At the r2SCAN+rVV10 level, ordered Rb0.5Na0.5BeF3 (P1, No. 1) shows a calculated band-gap energy of 8.01 eV.
At the HSE level, CeY2O4Cl2 (I4/mmm, No. 139) shows a calculated band-gap energy of 3.84 eV.
According to r²SCAN, MnRuAs (P-62m, No. 189) has a maximum local magnetic moment of 3.90 μ_B, an abs(P(EF)) of 50 % and an energy change from FM to the most stable non-FM ordering of 37 meV per magnetic atom.
According to r²SCAN, La3AgSnS7 (P63, No. 173) (remark: without LO-TO splitting) has a highest phonon wavenumber at q = 0 (without LO–TO splitting) of 390 1/cm.
At the r²SCAN level, Ti2TlC MAX phase shows an electron-phonon resistivity at 300 K of 12.3 μΩ-cm.
According to r²SCAN, LiPt4Be2 (P4/mmm, No. 123) has a formation enthalpy of -0.57 eV atom⁻¹.
At the r²SCAN level, Li2BeSiS4 (P-42m) shows a formation enthalpy of -1.17 eV atom⁻¹.
At the GGA-PBEsol level, Nb2SiB2 (P4/mbm, No. 127) (wavelength: 633, thickness: 10) shows a colour coordinate b* of 2, a chroma of 2, a planar-surface αs of 43 %, a daylight transmittance at a film thickness of 10 nm of 21 %, a spectral width of the hyperbolic region of 0.00 eV and a ΔR between polarizations at 633 nm of 3 points.
According to r2SCAN with spin-orbit coupling, Pb2InSe2Cl (P3m1, No. 156) has a Rashba parameter at the VBM (r2SCAN) of 1.38 eV Å and a valence-band-edge valley splitting calculated with r²SCAN of 0.000 meV.
According to r²SCAN, AlTiTaO6 (P-421m, No. 113) has a calculated EP at the smallest direct gap of 0.00 eV.
At the r²SCAN level, CsRb3Ta4O12 (R3m) shows a mean atomic volume of 13.6 Å³/atom.
At the r²SCAN level, BaCu4S3 (Cmcm) shows a low-frequency dielectric constant of 21.4.